Zn3B7O13F (R3c) | r²SCAN | pressure coefficient of the band gap dE_g/dP 44.7 meV/GPa | calculated band gap volume deformation potential -6.72 eV | calculated volume deformation potential of the minimum direct band gap -6.72 eV | bulk modulus under hydrostatic loading 151 GPa